Computed values

Crystal & Space group & Case & Theory & Remark & Result \\
\hline
Au$_2$Ga$_2$S$_3$Te & C2, No. 5 & - & PBEsol & doubtful & hole effective mass (harmonic mean over directions) 0.540 mₑ \\
Rb$_2$K$_2$Zn$_2$SiGe & Cm, No. 8 & - & HSE12s & - & calculated E$_{gap}$ 0.7 eV \\
Ag$_2$ZnSiSe$_2$Te$_2$ & C2, No. 5 & +2% uniaxial strain along [100] & HSE06 & - & calculated E$_{gap}$ 1.2 eV \\
Ti$_2$MoAl$_3$ & Cmmm, No. 65 & - & LAK & - & D(E) averaged from about 0.2 eV below to about 0.2 eV above E$_F$ 0.657 states/eV per atom \\
Zr2WAl2 & P4/mbm & - & PBEsol & - & ΔH$_f$ -0.2 eV per atom \\
Sc$_4$Co$_2$PdZn & R$\bar{3}$m, No. 166 & spins alternating (0001) planes & vdW-DF2 & - & D(E) averaged from about 0.4 eV below to about 0.4 eV above E$_F$ 0.706 states/eV per atom; maximum atom-resolved spin moment 0.000 μB \\
In$_5$Te$_6$ & C2/m, No. 12 & -4.5% biaxial strain in the (010) plane & PBEsol & - & volume per atom 28 Å^3/atom \\
Hf$_4$VMoN$_4$ & Cm, No. 8 & - & PBEsol+DMFT & - & largest long-lived d-shell local moment in the paramagnetic state 0.339 μB; instantaneous d-shell moment (maximum over sites) 1.790 μB; quasiparticle mass renormalization 1.210 \\
Sc$_6$WO$_{12}$ & R$\bar{3}$, No. 148 & at 1.5 GPa & PBEsol & - & calculated minimum direct energy gap 3.308 eV \\
Ni5Cu & P-6m2 & - & HSE06 & - & D(E) averaged from about 0.2 eV below to about 0.2 eV above E$_F$ 0.296 states/eV per atom; spin polarisation near the Fermi level -24.58 %; maximum atom-resolved spin moment 1.058 μB \\
Co4NiVS8 & R3m & +2% biaxial strain in the (0001) plane & HSE06 & doubtful & net spin moment 0.2 μ_B/atom \\
NbTa3B4 & Pmm2 & - & HSE06 & - & D(E) averaged from about 0.2 eV below to about 0.2 eV above E$_F$ 0.180 states/eV per atom \\
Pb$_7$S$_3$Se$_3$Te & R3m, No. 160 & - & HSE06 & - & calculated minimum direct energy gap 0.817 eV \\
FeCo$_2$PtN & P4/mmm, No. 123 & - & SevenNet-0 (machine-learned potential) & without LO-TO splitting & top zone-centre optical mode 469 cm^-1 \\
monoclinic BaBiO$_3$ & C2/m, No. 12 & +1.5% uniaxial strain along [001] & PBEsol & doubtful: the gap is so narrow that the bands may be crossed or inverted & calculated E$_{gap}$ 0.1 eV \\
ordered CdS$_{0.5}$Se$_{0.5}$ & P3m1, No. 156 & - & LDA & - & hole effective mass (harmonic mean over directions) 0.207 mₑ \\
Ga$_4$AlN$_2$As$_3$ & R3m, No. 160 & at 10 GPa & HSE06 & - & D(E) averaged from about 0.2 eV below to about 0.2 eV above E$_F$ 0.047 states/eV per atom \\
C4O2Se4 & P21/c & on the lattice of C4O2S4 & rVV10 & - & CBM effective mass 1.52 mₑ \\
PdAuSn & F$\bar{4}$3m, No. 216 & - & MN15-L & - & calculated E$_{gap}$ 0.0 eV \\
Fe2CoPt2Ni & P4mm & - & PBEsol & - & lowest ω$_{opt}$(Γ) (< 0 if imaginary) 68.33 cm^-1 \\
TaTiPtAl3 & P-3m1 & P-3m1 order with 25% unlike pairs & PET-MAD-S 1.6 (machine-learned potential) & - & volume per atom 15 Å^3/atom \\
LuBiO$_4$ & I4$_1$/amd, No. 141 & - & DD-PBE0 & - & calculated minimum direct energy gap 2.355 eV \\
CrSn$_2$ & P6$_2$22, No. 180 & +1.5% biaxial strain in the (0001) plane, other dimensions held & PBEsol & - & ⟨d$_{NN}$⟩ 2.898 angstrom; minimum first-shell distance around Sn 2.898 angstrom; d$_{max}$ from Sn to its first coordination shell 3.167 angstrom \\
ordered NbSe$_{0.75}$S$_{1.25}$ & P3m1, No. 156 & - & GFN1-xTB (tight binding) & doubtful: it relaxed to a cell whose proportions differ from the given one's by over 8%; without LO-TO splitting & top zone-centre optical mode 374 cm^-1 \\